First-principles data

* La₈ZnIn₂ (C2/m): DFT-r2SCAN elastic stiffness constant C46 -1.7 GPa
* K₂ScV₃F₁₂ (R3̄m): DFT-HSE06 max abs(m) in V atomic spheres 2.02 μB
* Rb₃Ru₂O₈ (R3̄m): DFT-r2SCAN minimum Ru–O interatomic distance 1.74 Å, minimum Rb–O interatomic distance 2.84 Å
* Y₃NbO₇ (P1̄): GW (G0W0@r2SCAN) computed E_gap 5.00 eV
* LaAu₁₀Zn₂ (Fmmm): DFT-r2SCAN interband part of Im ε(ω) at a photon energy of 3 eV 8.4, interband part of Im ε(ω) at a photon energy of 5 eV 5.8
* LaY₄P₅ (Immm): DFT-r2SCAN electric field gradient V_zz at La -4.58 ×10²¹ V/m², quadrupole asymmetry parameter for lanthanum 0.23, magnitude of the La quadrupole coupling constant 22.8 MHz, highest ν_NQR(La) 4.86 MHz
* C₁₈H₁₈N₆O₁₂ (P1̄): r2SCAN+rVV10 cell volume per atom 9.7 Å^3/atom
* Li2C2O2N8·4H2O (P-1): DFT-HSE06 computed smallest valence-to-conduction band separation at the same k-point 4.68 eV, bandgap calculated with spin–orbit coupling (SOC) 4.43 eV
* EuPdTl₂ (Cmcm): DFT-r2SCAN bandgap calculated with spin–orbit coupling (SOC) 0.00 eV
* TlWF₆ (P1̄): r2SCAN+U shifted to the HSE06 gap RI (long-wavelength limit) 1.71, ε_∞ 2.94, refractive index at 589 nm 1.76, long-wavelength refractive-index anisotropy 0.034, Δn at 589 nm 0.044, direct absorption onset at α = 1 μm⁻¹ 4.35 eV
* Pa2VO6 (Pnnm): DFT-r2SCAN b-axis electron effective mass 11 m_e, m_e*[100] 25 m_e, effective electron mass in the c direction 36 m_e
* LaB₂O₄Cl (P1̄): DFT-r2SCAN elastic stiffness constant C24 -13.4 GPa, elastic stiffness constant C25 -1.6 GPa, elastic stiffness constant C26 -3.8 GPa, elastic stiffness constant C34 3.5 GPa, elastic stiffness constant C35 0.1 GPa, elastic stiffness constant C36 8.9 GPa
* YbP5 (P21): DFT-r2SCAN electronic DOS at the Fermi energy 0.41 per eV per atom
* orthorhombic I (Cmce): r2SCAN+rVV10 ⟨V_Bader⟩(I) 40.7 Å3
* C₂₄H₃₀N₂O₆ (P1): r2SCAN+rVV10 electron DOS effective mass 7.9 m_e, effective conduction band density of states (300 K) 5.6e+20 per cm³, CB1–CB2 separation 0.55 eV, m_h 9.5 m_e, m_dh* 6.1 m_e, hole effective density of states (Nv) at 300 K 3.8e+20 per cm³
* VCrInC (P3̄m1): DFT-r2SCAN partial DOS of V 3d states at E_F per eV and V atom 0.80, partial DOS of Cr 3d states at E_F per eV and Cr atom 0.18, partial DOS of In 5s states at E_F per eV and In atom 0.007, partial DOS of In 5p states at E_F per eV and In atom 0.10, partial DOS of C 2p states at E_F per eV and C atom 0.015
* PtTiF₆ (C2/m): r2SCAN+rVV10 shifted to the HSE06 gap principal refractive index at 589 nm (47° from a) 1.75, refractive index at 589 nm for light polarized along b 1.90, refractive index at 589 nm at 27° to the c axis 1.91
* BaAg₂Al₂ (I4/mmm): DFT-r2SCAN average QTAIM charge of Ba 1.26 e, average QTAIM charge of Ag -1.53 e, average QTAIM charge of Al 0.90 e
* low-temperature 2H-BaMnO₃: r2SCAN+U electric field gradient V_zz at Ba 10.3 ×10²¹ V/m², quadrupole asymmetry parameter for barium 0.10, magnitude of the Ba quadrupole coupling constant 58.7 MHz, highest ν_NQR(Ba) 29.4 MHz
* Au4InGaSn2 (Imma): DFT-r2SCAN interband part of Im ε(ω) at a photon energy of 0.5 eV 80, interband part of Im ε(ω) at a photon energy of 0.75 eV 32, interband part of Im ε(ω) at a photon energy of 1 eV 22, interband part of Im ε(ω) at a photon energy of 1.25 eV 23, interband part of Im ε(ω) at a photon energy of 1.5 eV 23, interband part of Im ε(ω) at a photon energy of 2 eV 21
* Mn₄O₇F (P2₁): r2SCAN+U Mn 3d PDOS per atom integrated over occupied states 4.8, centre of gravity of the occupied Mn 3d states with respect to the Fermi energy -4.77 eV, O 2p PDOS per atom integrated over occupied states 4.9, centre of gravity of the occupied O 2p states with respect to the Fermi energy -3.92 eV, F 2p PDOS per atom integrated over occupied states 5.6, centre of gravity of the occupied F 2p states with respect to the Fermi energy -6.00 eV
* Sc3Ru2In3 (P-62m): DFT-r2SCAN ⟨V_Bader⟩(Sc) 11.2 Å3, ⟨V_Bader⟩(Ru) 24.5 Å3, ⟨V_Bader⟩(In) 25.0 Å3
* Na₂ScInBr₆ (R3): DFT-HSE06 computed smallest valence-to-conduction band separation at the same k-point 3.35 eV, bandgap calculated with spin–orbit coupling (SOC) 3.22 eV
* Y2Cu4GaSi3 (P-4m2): DFT-r2SCAN λ_dip (reflectance) 740 nm, reflectance R(λ_dip) 46 %
* La₃N₂Se (P3̄m1): DFT-r2SCAN abs. cross section per particle volume (small sphere in water, 400–700 nm) 5.6 μm²/μm³, abs. cross section per particle volume (small sphere in water, 700–1350 nm) 19 μm²/μm³
* hexagonal YMnO₃ (P6₃cm): r2SCAN+U hole effective density of states (Nv) at 300 K 3.4e+20 per cm³, valence-band separation E_v1 − E_v2 within the VBM spin channel 0.00 eV, ΔE to VB top of opposite spin 0.47 eV
* Cs2Ga2As2O (C2/m): r2SCAN+rVV10 effective mass of electrons 0.31 m_e
* Na₂TlGaF₆ (R3): r2SCAN shifted to the HSE06 gap RI (long-wavelength limit) 1.54, ε_∞ 2.37, refractive index at 589 nm 1.56, long-wavelength refractive-index anisotropy 0.003, Δn at 589 nm 0.001, ν_d 42
* Y₂NiGa₂ (C2/m): DFT-r2SCAN Y 4d PDOS per atom integrated over occupied states 2.0, centre of gravity of the occupied Y 4d states with respect to the Fermi energy -1.94 eV, Ni 3d PDOS per atom integrated over occupied states 8.8, centre of gravity of the occupied Ni 3d states with respect to the Fermi energy -1.78 eV, Ga 4s PDOS per atom integrated over occupied states 1.2, centre of gravity of the occupied Ga 4s states with respect to the Fermi energy -6.34 eV
* CuAu₇ (Fm3̄m): DFT-r2SCAN Cu 3d PDOS per atom integrated over occupied states 9.8, centre of gravity of the occupied Cu 3d states with respect to the Fermi energy -2.22 eV, Au 5d PDOS per atom integrated over occupied states 9.8, centre of gravity of the occupied Au 5d states with respect to the Fermi energy -4.43 eV
* NbFe₂Ni (P4/mmm): DFT-r2SCAN electronic DOS at the Fermi energy 0.47 per eV per atom
* Li2ZrGeSe4 (P2/m): DFT-r2SCAN cell volume per atom 21.2 Å^3/atom